Calculations on ScZr3O (Pm-3m) with DFT-r2SCAN yield a bulk modulus of 120 GPa. Calculations on Ti3NiO (Cmcm) with DFT-r2SCAN yield a bulk modulus of 188 GPa. With r2SCAN+rVV10, we obtain for NiS2F2 (P-1) a bulk modulus of 44 GPa. With DFT-r2SCAN, we obtain for MgPd5Ag4 (P4/mmm) a bulk modulus of 130 GPa. With DFT-r2SCAN, we obtain for CaAuZn (Pnma, #62) a bulk modulus of 67 GPa. Calculations on Sr2Ca3Si7 (P-62m) with DFT-r2SCAN yield a bulk modulus of 59 GPa. With DFT-r2SCAN, we obtain for CaNi2Al9 (P6/mmm, #191) a bulk modulus of 89 GPa. Calculations on (C6H10N2)Cl2 (P-1) with r2SCAN+rVV10 yield a bulk modulus of 22 GPa. With DFT-r2SCAN, we obtain for Ba2La2O5 (Pnma, #62) a bulk modulus of 67 GPa. Calculations on SrCu(SeO3)2 (C2/c, #15) with DFT-r2SCAN yield a bulk modulus of 50 GPa. Calculations on Y3Zn3Ga (Imm2, #44) with DFT-r2SCAN yield a bulk modulus of 68 GPa. Calculations on C5H11NNiO7S (P21, #4) with r2SCAN+rVV10 yield a bulk modulus of 26 GPa.